{"formula": "monoclinic Ca3CuAg", "sg": "No. 11", "xc": "r2SCAN+rVV10", "density [g/cm³]": 3.53, "energy above competing phases [meV/atom]": 13, "cohesive energy [eV/atom]": 2.94, "states at Fermi level [per eV per atom]": 0.62}
{"formula": "rock-salt MgSe", "sg": "Fm-3m", "xc": "HSE", "theoretical band gap [eV]": 2.67, "expt.": "MgSe (zinc blende, F-43m): band gap 4.05 eV (300 K)"}
{"formula": "rhombohedral Pb4Hf3TeO13", "sg": "No. 160", "xc": "DD-r2SCANH with spin-orbit coupling", "excess of the least direct gap over the band gap by DD-r2SCANH [eV]": 0.64}
{"formula": "tetragonal Ba4In2Te2Se5", "sg": "No. 127", "xc": "DD-r2SCANH with spin-orbit coupling", "theoretical band gap [eV]": 2.90}
{"formula": "tetragonal Cs2MnF4", "sg": "No. 139", "case": "gap: HSE06, wavelength: 589, thickness: 500", "xc": "r2SCAN+U with independent particles and HSE06's gap, at long wavelengths", "long-wave refractive index by independent particles": 1.55, "long-wave birefringence by independent particles": 0.000}
{"formula": "BeHfTe", "sg": "Cmcm", "xc": "r²SCAN", "density [g/cm³]": 8.43, "energy above competing phases [meV/atom]": -35, "cohesive energy [eV/atom]": 4.82, "states at Fermi level [per eV per atom]": 0.23}
{"formula": "orthorhombic SnSe3", "sg": "No. 63", "xc": "rev-vdW-DF2", "density [g/cm³]": 6.04, "energy above competing phases [meV/atom]": 92, "states at Fermi level [per eV per atom]": 0.54}
{"formula": "monoclinic CuSn2Sb3(11-1)", "sg": "No. 9", "xc": "RPBE", "remark": "on the CuSn side of (11−1), C next to Sn, O to Sb and Sn, at a higher saddle than the lowest, with the bond at 1.75 Å", "transition-state energy for splitting CO2 in RPBE [eV]": 1.75}
{"formula": "tetragonal Ba3Ga2O6", "sg": "No. 139", "xc": "r²SCAN", "bulk modulus [GPa]": 107}
{"formula": "monoclinic MgNiSi2(20-1)", "sg": "No. 11", "case": "non-spin-polarized", "xc": "r²SCAN", "work function [eV]": 4.24}
{"formula": "TbRhGe", "sg": "Pnma", "case": "(101) surface", "xc": "r²SCAN", "surface energy [J/m2]": 1.17}
{"formula": "rhombohedral CaSbO3", "sg": "No. 146", "xc": "the study of doping limits (r2SCAN, against HSE06's band edges)", "n-type doping limit below the conduction-band bottom [eV]": 3.30}
{"formula": "monoclinic Pb3TiO5", "sg": "No. 4", "xc": "HSEsol", "net moment [μB/atom]": 0.00}
{"formula": "orthorhombic K2LiFeO3", "sg": "No. 67", "xc": "r2SCAN+U", "shear modulus [GPa]": 24, "Young's modulus [GPa]": 63}
{"formula": "monoclinic Pb2CdO2Br2", "sg": "No. 12", "xc": "HSE", "theoretical band gap [eV]": 3.09}
{"formula": "Na7Sr8CaMn8H48", "sg": "F222", "case": "(2-10) surface", "xc": "r²SCAN", "surface energy [J/m2]": 0.47}